Computed values

r2SCAN meta-GGA predicts that CuV(PO4)2 in P21/m has a max. phonon frequency of 1246 cm⁻¹, a zone-center wavenumber νLO of the highest longitudinal mode of 1244 cm⁻¹, a ⟨ωph⟩ of 493 cm⁻¹, a Debye temp. (from avg. phonon frequency) of 947 K, a maximum phonon gap of 139 cm⁻¹ and an E_ZPE of 91.8 meV per atom.
r2SCAN+rVV10 gives N2 Sr6 Te3 in R-3c, No. 167 a max. phonon frequency of 463 cm⁻¹, a zone-center wavenumber νLO of the highest longitudinal mode of 463 cm⁻¹, a ⟨ωph⟩ of 151 cm⁻¹, a Debye temp. (from avg. phonon frequency) of 289 K, a maximum phonon gap of 66 cm⁻¹ and an E_ZPE of 28.1 meV per atom.
r2SCAN+U gives Fe2 O9 Ru1 Sr3 in P-3m1, No. 164 (remark: has imaginary modes; may be too low, without LO-TO splitting) a max. phonon frequency of 775 cm⁻¹.
r2SCAN meta-GGA predicts that zircon thorium orthogermanate has a max. phonon frequency of 853 cm⁻¹, a zone-center wavenumber νLO of the highest longitudinal mode of 832 cm⁻¹, a ⟨ωph⟩ of 357 cm⁻¹, a Debye temp. (from avg. phonon frequency) of 685 K, a maximum phonon gap of 154 cm⁻¹ and an E_ZPE of 66.4 meV per atom.